formula & space group & case & theory & remark & result \\
\hline
monoclinic HfO2 & P2_1/c & Si–Cu complex (Si_{Hf}–Cu_{i}), charge 0, spin 1/2, about C1 symmetry, nucleus: Cu with 5 O at 2.02 to 2.23 Å, 1 Si at 2.16 Å and 2 Hf at 2.71 to 2.81 Å, part of the defect and with the most spin & PBEsol on HSE06 geometries & not checked against measurements & CQ(⁶³Cu) -44.7 MHz \\
amorphous 3:1:1 indium-gallium-zinc oxide & - & O atom (bonded to 2 In and 1 Ga; 2.66 Å from the defect) at interstitial H (charge -1; as H on metal; nearest metals In at 1.7 Å, Ga at 2.4 Å, Ga at 2.9 Å, In at 2.9 Å and In at 3.2 Å) & LAK on r2SCAN geometries & such values missed their lab check; a learned potential made the glass; usually not the lowest form at this charge & ¹⁷O NMR quadrupolar coupling parameter C_Q 5.10 MHz \\
amorphous 5:1:6 indium-gallium-zinc oxide & - & Zn atom (bonded to 4 O; to 5 O without the defect; 3.69 Å from the defect) at an O vacancy holding one H (charge +1; as H on metal; the missing O was bonded to 4 Zn; nearest metals Zn at 1.9 Å, Zn at 1.9 Å, Zn at 1.9 Å, Zn at 2.2 Å and Ga at 3.4 Å) & r2SCAN & such values missed their lab check; a learned potential made the glass & ⁶⁷Zn quadrupole coupling constant (C_Q) -15.0 MHz; ηQ 0.74 \\
epitaxial Al0.25Ga0.75N on GaN(0001) with no misfit strain relaxation & - & added F atom (bonded to 3 Ga at 2.19 Å; 1.6 Å into the GaN from the interface at the Ga face (0001) of GaN) at an N vacancy with added F (charge +2; 1.6 Å into the GaN from the interface at the Ga face (0001) of GaN) in a stack & r2SCAN ΔSCF on HSE06 geometries & atoms' shifts narrowly missed their lab check; one small model of the interface; the alloy is an ordered stand-in & F 1s BE referenced to the GaN VBM (calibrated to a single experimental peak) 685.70 eV \\
HfO2:Er (Pca2₁, 6.25% cation-site substitution, 1.56% of O sites vacant for charge balance) & - & Hf30Er2O63 SQS supercell, one configuration, matched to the polar phase's (001) plane at +2% biaxial strain, own lowest-energy orientation & r2SCAN & not checked against measurements & energy relative to the polar o-phase (Pca2_1) film -15.6 meV per formula unit \\
α-cristobalite SiO2 (101) with silanol number αOH = 4.9 nm⁻² (single silanols) & - & C atom (in C5H14OSbSiTe; bonded to 3 H and C) of the adsorbed product of the step O-Sb(OEt)2* + Te(SiMe3)2 → O-Sb(OEt)(Te(SiMe3))* + SiMe3(OEt) (earlier: Sb(OEt)3 binds at O-H and loses OEt as EtOH), adsorbate coverage of 0.61 per nm² & HSE06 ΔSCF on r2SCAN+rVV10 geometries & its lab check passed, but had no case like this; the product may have lower forms; less sure, as electrons probably drifted into a level that the hole pulls down & BE(C 1s) relative to E_vac of the surface prior to adsorption (single-line experimental calibration) 290.27 eV \\
4H-SiC & - & K at the Si position (K_{Si}), 4H polytype, quasi-cubic Si site, q = +1, spin moment 2 μB, defect density 1e20 cm⁻³, without phonon-carrier scattering, isotropic average & r2SCAN + T-matrix and Boltzmann transport & this method missed its lab check on dopants that give free carriers; the defect's scattering is probably a little low; leaves out scattering by the defect's spin or reorientation & decrease in the lattice contribution to the thermal conductivity at 300 K 62 %; 1/κ_defective − 1/κ_pristine at 300 K 3.8 m K/kW \\
bilayer of GaSe-type In2SeTe (Se-In-In-Te from the bottom) on GaSe-type In2SeTe (Te-In-In-Se from the bottom) with its upper layer shifted 5/6 of the cell's long diagonal from AbbA AccA stacking & - & sites lettered from the bottom, anions in capitals, AbbA BaaB is at 1/3 & r2SCAN+rVV10 & not checked against measurements & energy difference from the AbbA BaaB stacking 68.00 meV per unit cell; interlayer distance between facing atomic planes 3.553 angstrom \\
GaAlSb2 & P-4m2 & Pt on Al's site, an ordered alloy & DD-RSH-CAM & spin-orbit coupling matters here, and is left out; may be too deep; less sure for a partly filled d or f shell & (0/−1) acceptor level above the valence band 0.47 eV; (0/−1) acceptor level below the conduction band 0.69 eV \\
zinc-blende ZnS & - & S vacancy (V_{S}), spin magnetic moments of 0 and 1 μB in charge states +2 and +1, respectively & HSE06 & one charge is never the lowest (negative U) & mass-weighted atomic displacement between the relaxed +2 and +1 charge states 7.41 amu^½ Å; max. atomic displacement, +2/+1 0.45 angstrom \\
α-Al2O3 & - & Ge–La complex (Ge_{Al}–La_{Al}), charge 0, spin 1/2, about C1 symmetry, nucleus: La with 9 O at 2.14 to 2.88 Å, part of the defect, 3.31 Å from the atom with the most spin & HSE06 & this charge is never the stable one & N↑ − N↓ in the atom's Voronoi cell 0.001 electrons; atomic f spin population ρf (PAW sphere) 0.001 electrons \\
InGaZnO4 with an amorphous structure & - & O atom (bonded to 2 In, 1 Ga and 1 Zn; 2.87 Å from the defect) at an O vacancy with one H 2.4 Å away (charge -1; as H on metal; the missing O was bonded to 3 In and 1 Ga; the metals nearest to the vacant site are Ga at 1.4 Å, In at 1.9 Å, In at 2.1 Å, In at 2.5 Å and Ga at 3.4 Å) & r2SCAN & such values missed their lab check; a learned potential made the glass; it may ionize in a larger cell; metals trap two of the electrons, and in HSE06 such forms are almost never as stable as charge +1; the sign means little, as η is near 1 & ¹⁷O NMR quadrupolar coupling parameter C_Q 2.10 MHz; ηQ 0.93 \\
otherwise H-covered Si(001)-2×1 & - & band of the antisymmetric C-H stretch of CH3 bonded to Si (2 modes per cell) at the reacting site after the step SiH3CH3(g) → SiH3* + CH3* (at the two atoms of one dimer (bare Si and bare Si)), 2.4 nm² cell & PBEsol & the product may have lower forms & average bond length for the stretching mode 1.102 angstrom \\
TiN & Fm-3m & P trapped at a vacancy of N, P next to 6 Ti, including the vacancy's formation, P taken from P2 gas, removed N referred to the pure element & r2SCAN+rVV10 on rescaled r2SCAN geometries & not checked against measurements & dissolution energy neglecting zero-point vibrations 3.53 eV; dissolution energy with r2SCAN zero-point correction 3.59 eV \\
diffusion of Co along the (11-24)[1-100] symmetric tilt GB in hcp Ru & - & - & r2SCAN & this method missed its lab check & sum of migration energy along [1-100] and any defect formation energy 2.53 eV; sum of migration energy along [22-4-3] and any defect formation energy 2.23 eV; minimum activation energy over directions, referenced to bulk diffusion -2.57 eV; Ea,gb(min) − Ea,bulk + ΔE_seg -2.98 eV \\
a-InZnO (In:Zn = 5:1) & - & O atom (bonded to 3 In at 2.13 to 2.21 Å), defect-free, melt-quenched sample 4 & r2SCAN with semicore states & such values missed their lab check; a learned potential made the glass & ¹⁷O NMR quadrupolar coupling parameter C_Q -2.22 MHz \\
a-InGaO (In:Ga = 3:1) & - & Ga atom (bonded to 5 O at 1.90 to 2.10 Å), defect-free, melt-quenched sample 8 & LAK on r2SCAN geometries & such values missed their lab check; a learned potential made the glass & ⁷¹Ga NMR quadrupolar coupling parameter C_Q 17.6 MHz \\
amorphous 2:3:1 indium-gallium-zinc oxide & - & Zn atom (bonded to 4 O; 3.26 Å from the defect) at an O vacancy holding one H (charge +1; as H on metal; the missing O was bonded to 2 In and 1 Ga; nearest metals Ga at 1.9 Å, In at 1.9 Å, In at 2.5 Å, Ga at 2.9 Å and Zn at 3.0 Å) & LAK on r2SCAN geometries & such values missed their lab check; a learned potential made the glass; the sign means little, as η is near 1 & ⁶⁷Zn quadrupole coupling constant (C_Q) 5.4 MHz \\
oxygen vacancy in amorphous mixed Ga–Sn oxide, metal ratio Ga:Sn = 1:1 & - & electron chemical potential at the CBM, ½O2 as the reservoir & DD-PBE0 & a learned potential made the glass; not checked against measurements; some of its traps are shallow in r2SCAN, and may ionise in a larger cell; at some sites another trap is over 1 eV lower & standard deviation of the formation energy over sites, charge state 0 0.57 eV \\
second transition state for Sn–O bond cleavage in SnF3-OSn(OH)3 (SnO2 cluster model) by HF in aqueous solution & - & 3 further explicit waters, etchant at 1 mol/L, a path on which the metal first binds the new group; at this point: Sn-O breaks & ωB97M-V/SMD//B3LYP-D4 & - & central Sn atomic charge (IAO) 2.17 e; q_IAO(leaving O) -0.93 e \\
Ni-doped Σ11 (332)[1-10] symmetric tilt grain boundary in fcc Cu & - & Cu substitutional site, 1.4 Å off the boundary plane, 1 solute/1.20 nm² & r2SCAN & this method missed its lab check & E_seg vs. substitutional solute in bulk Cu (E_seg < 0: segregation favored) 0.03 eV \\
bond-breaking step HCOOH* → HCO* + OH* on Mo(321) with a pre-adsorbed (Cp) layer of 2.4 nm⁻² & - & supercell area of 1.67 nm² & RPBE//rev-vdW-DF2 & the layer has a lower arrangement that the search missed; the clean surface's cell may differ in width & ETS(covered) − ETS(clean), both relative to the gas phase 0.15 eV \\
nickel silicide (NiSi2) & Fm-3m & Ag at the Si position (Ag_{Si}), chemical potentials bounded by the elemental phases or spontaneous vacancy formation, competing compounds not considered & RPBE on r2SCAN geometries & not checked against measurements & dissolution energy of Ag from bulk Ag (Ni-rich) 0.05 eV; dissolution energy of Ag from bulk Ag (Si-rich) 0.52 eV \\
6-cation-layer (10-11) free-standing slab of La2O3 in the hexagonal P-3m1 phase & - & 3 HF adsorbed per side per 55 Å², (2×1) surface unit cell, indices of the 3.9 × 3.9 × 6.1 Å bulk cell & r2SCAN+rVV10 & not checked against measurements; sensitive to the arrangement of H; the k-mesh can miss a band edge & energy from the valence band maximum to the vacuum level (average of both surfaces) 6.25 eV; electron affinity E_vac − EC (avg. of both sides) 1.94 eV; calculated band gap (counting any surface states) 4.31 eV \\
gas-phase oxidative addition Ir(hfac)(CO)2 + SiH2Cl2 → Ir(SiH2Cl)(hfac)Cl(CO)2 & - & hfac: hexafluoroacetylacetonate & ωB97X-D3(BJ) & - & activation entropy at 298 K and 1 bar relative to the separated reactants on the singlet surface -176.6 J/(mol K); ΔE_ZPE (singlet TS minus separated reactants) 0.9 kJ mol⁻¹ \\
HfO2:La (Pca2₁, 12.5% cation-site substitution, 3.12% of O sites vacant for charge balance) & - & Hf28La4O62 SQS supercell, one configuration, matched to the polar phase's (111) plane at 0% biaxial strain, own lowest-energy orientation & r2SCAN+rVV10 & - & effective coordination number of La 7.4; average first-shell bond length of La 2.441 angstrom; effective coordination number of Hf 6.4; average first-shell bond length of Hf 2.125 angstrom; effective coordination number of O 3.2; average first-shell bond length of O 2.138 angstrom \\
Cl transfer to the surface (SiH3Cl* → SiH3* + Cl*) on the Si-terminated (112) slab of tetragonal WSi2 with a preadsorbed Br layer of 6.4 atoms nm⁻² & - & supercell area of 1.24 nm² & r2SCAN+rVV10//rev-vdW-DF2 & the same calculation in rev-vdW-DF2 missed its lab check on clean surfaces' barriers; the surface itself rearranges; the layer has a lower arrangement that the search missed; the layer rearranges into a higher form than its reference, and a lower one may exist & forward activation barrier from the adsorbed reactant 1.82 eV \\
bixbyite In2O3 & Ia-3 & N on O's site next to Ti on In's site, charge +2, C1 symmetry, atom: the defect's N, with 1 O, 1 Ti and 2 In as neighbours & r2SCAN & - & largest eigenvalue of the on-site force-constant matrix (all other atoms held fixed) 21.5 eV/Å²; on-site force constant along the intermediate principal axis (all other atoms fixed) 14.2 eV/Å²; lowest eigenvalue of the single-atom Hessian (all other atoms frozen) 6.84 eV/Å² \\
[RhCl(CO)2]2 + NH3 thermal ALD of Rh on an Rh(100) substrate & - & doses: 10 Pa for 2 s then 100 Pa for 10 s, with 5 s purges & a mean-field microkinetic model on r2SCAN+rVV10//rev-vdW-DF2 (worse than guessing on published processes) & this model missed its lab check; depends on steps whose barriers are unknown; the model has no sink for the precursor's carbon, so any that stays limits growth; saturation is unsure, as dense layers rebuild the surface; no growth of Rh; that may be false, as this functional puts deposition too far uphill; not yet steady & net per-cycle Rh growth at 100 °C 0.021 atoms/nm² \\
(01-12) InF3 surface & - & reaction In* + 3 F* + 2 iPrOH(g) → In vacancy + InF(OiPr)2(g) + 2 HF(g) at a top In atom (originally bonded to 6 F), 1.17 nm² supercell & rev-vdW-DF2//r2SCAN+rVV10 & r2SCAN+rVV10 missed its lab check on which materials etch & energy change of the overall reaction per etched atom 4.66 eV \\
free-standing fluorite (Fm-3m) CeO2(111) slab with 6 cation layers & - & 1-by-2 cell, both faces clean & one-shot HSE06 on r2SCAN+rVV10 orbitals and geometries & not checked against measurements; one-shot gaps come out too wide in this compound; the k-mesh can miss a band edge & electron affinity from the bulk CBM, averaged over both surfaces 2.78 eV \\
an extra Ta atom in amorphous Ru72B28 & - & relaxed from the largest voids, mean over sites & RPBE on r2SCAN geometries & not checked against measurements; a learned potential made the glass; other atoms move most in some hops; some hops end in hardly any well & E_sol at the saddle point of the easiest hop, referenced to bulk Ta 1.82 eV \\